{"compound": "ordered Sr₀.₅Ca₁.₅HgGe", "space_group": "P-4m2", "method": "MACE-MPA-0 (machine-learned potential)", "remark": "doubtful", "energy relative to the composition-weighted average of Sr₂HgGe and Ca₂HgGe in their Fm-3m forms [meV/atom]": 9.222}
{"compound": "PtSnS₂Se₂", "space_group": "P-6m2", "method": "r2SCAN+rVV10", "remark": "without LO-TO splitting", "ω_max(Γ) [cm⁻¹]": 324}